Simulation summary

Formula; System; Method; Remark; Energy of the transition state relative to the neutral passivated site alone and a hole at the valence edge of 4H-SiC [eV]; Energy of the final state relative to the neutral passivated site alone and a hole at the valence edge of 4H-SiC [eV]
•Si≡C_3 centre near the polar-face 4H-SiC/SiO2 interface; 0.8 Å into the 4H-SiC from interface 1, the Si face, (0001), of 4H-SiC against SiO2, total charge +1, reaction: Si-F → bare Si + F in a nearby bond; r2SCAN; "one path at one site in one model; the bonds that change differ from those named; not checked against measurements"; 1.89; -0.05